{"compound": "amorphous 5:1:3 indium-gallium-zinc oxide", "system": "O atom (neighbours In at 2.13 Å (which has 6 O), In at 2.25 Å (5 O), In at 2.28 Å (6 O), In at 2.30 Å (6 O)), pristine structure from quench run 2", "method": "HSE06 ΔSCF on r2SCAN geometries", "remark": "not checked against measurements; a learned potential made the glass", "core-electron binding energy shift ΔCEBE of O 1s from the O mean in the defect-free film [eV]": -0.59}
{"compound": "SiO₂(101) (α-cristobalite, single SiOH: 4.9 nm⁻²)", "system": "O atom (in C2H7HfO3Zn; bonded to Zn and Hf; accepting an H bond from O) of the adsorbed product of the step Hf-O-H* + ZnEt2 → Hf-O-ZnEt* + C2H6 (earlier: HfCl4 binds at O-H and loses Cl as HCl, then H2O replaces the grafted group's Cl with OH, releasing HCl (three times)), at a coverage of 0.61/nm²", "method": "HSE06 ΔSCF on r2SCAN+rVV10 geometries", "remark": "its lab check passed, but had no case like this; the product may have lower forms", "EB(O 1s) (adsorbate-free surface E_vac = 0, calibrated to one experimental line) [eV]": 535.91, "ΔBE(O 1s) vs. the substrate peak [eV]": -2.04}